Formula & Theory & Remark & E$_m$ of the Sb–vacancy complex on Cu sites, ∥ [001] [eV] & Energy barrier for Sb interstitial or interstitialcy migration along [001] [eV] & Energy barrier for Sb interstitial or interstitialcy migration along [1-30] [eV] \\
\hline
antimony diffusion along the Σ5 (310)[001] symmetric tilt grain boundary in fcc copper & RPBE & the same calculation in r2SCAN missed its lab check & 0.99 & 0.92 & 1.01 \\